Simulation summary

According to r2SCAN meta-GGA, Mg2Cu3In in Cmmm has a wavenumber of the lowest-lying optical phonon at the Brillouin zone centre (negative if imaginary) of 57.05 cm^-1.
According to r2SCAN meta-GGA, cadmium copper indium sulfide (Cd2CuInS4) in I-42m, tetragonal has a volume of 23.2 Å³ per atom.